Within DFT-PBE, BaReN3 in #63 (non-spin-polarized) is found to have a density of 6.65 g/cc and a cohesive energy (E_coh) of 5.52 eV per atom.

Within DFT-r2SCAN, Cs3H2 in #155 is found to have a formation energy of -0.15 eV per atom.

ordered GdCu2Ge0.5Si1.5 in #99 was studied in r2SCAN+rVV10 (remark: the magnetic order is undecided), where its maximum on-site magnetic moment equals 7.07 μB and its abs((N_↑ − N_↓)/(N_↑ + N_↓)) at E_F equals 3 %.

Within DFT-r2SCAN, IrAu4Zn5 in P2/m is found to have a formation energy of -0.23 eV per atom.